Simulation summary

Q: What does HSE06 hybrid DFT give for the (001) facet of Na₂CrO₄·4H₂O (space group P2₁/c, no. 14) (terminated by H over half a plane of Na and O, from the bulk band edges)?
A: The electron affinity is 3.13 eV.

Q: What does HSE06 hybrid DFT give for the (101̄0) facet of Er₃CuSnS₇ (space group P6₃, no. 173) (terminated by half a plane of Cu over S, from the bulk band edges) (remark: 4f levels left out)?
A: The electron affinity is 4.03 eV.

Q: What does r2SCAN meta-GGA give for the (100) facet of Sr₂Ga₂S₅ (space group Pbca, no. 61) (terminated by half a plane of Sr₂S₂ over Ga, S, S, Ga, S, Sr₂S₂, S, Ga, S, S, Ga, Sr₂S₂ and Ga, from the bulk band edges)?
A: The electron affinity is 1.72 eV.

Task: estimate the HSE06 hybrid DFT result for the (110) facet of Nb₂Rh₂GaSb (space group I4̄2d, no. 122) (terminated by Nb₂Rh₂GaSb over Nb₂Rh₂GaSb, from the bulk band edges).
Answer: electron affinity 3.58 eV

Task: estimate the HSE06 hybrid DFT result for the (105) facet of Cu₂CdSiS₄ (space group I4̄2m, no. 121) (terminated by S over Cu, Si, S and S, from the bulk band edges).
Answer: electron affinity 3.60 eV

Task: estimate the r²SCAN+U result for the (100) facet of NiP₄O₁₁ (space group P2₁/c, no. 14) (terminated by O over P, from the bulk band edges).
Answer: electron affinity 3.92 eV

Task: estimate the r²SCAN+rVV10 result for the (011) facet of K₂PdSe₂ (space group Immm, no. 71) (terminated by K over Se, from the bulk band edges).
Answer: electron affinity 2.63 eV

Q: What does r2SCAN meta-GGA give for the (110) facet of CaO (terminated by half a plane of CaO over CaO, from the bulk band edges)?
A: The electron affinity is 0.22 eV.
When CaO (Fm-3m) is measured, the electron affinity is 0.8 eV (approximate).

Q: What does HSE06 hybrid DFT give for the (101) surface of Cd2SnSiP4 (space group I-4) (ending in half a plane of P over Cd, from the bulk band edges)?
A: The electron affinity is 3.87 eV.

Q: What does HSE06 hybrid DFT give for the (001) surface of C4H6O7Sr (space group P21) (ending in H (out of HO) over half a plane of O, H, Sr, half a plane of O, O (out of HO) and O, from the bulk band edges)?
A: The electron affinity is 0.11 eV.

Task: estimate the r2SCAN meta-GGA result for the (101̄0) facet of La₃AgSnS₇ (space group P6₃, no. 173) (terminated by S over S and La, from the bulk band edges).
Answer: electron affinity 3.56 eV

Task: estimate the r2SCAN meta-GGA result for the (001) surface of Ta2O5 (space group C2) (ending in O over Ta, from the bulk band edges).
Answer: electron affinity 6.77 eV
As measured, Ta2O5 (phase not stated) has an electron affinity of 3.3 eV.